First-principles data

According to r²SCAN, fcc Cu Σ3(112)[1-10] symmetrical tilt grain boundary with C solute (solute concentration at the boundary of 1 atom/0.63 nm²) (remark: this method missed its lab check) has a segregation energy at the most stable site, relative to an interstitial site in bulk Cu (negative = favorable segregation) of -0.57 eV.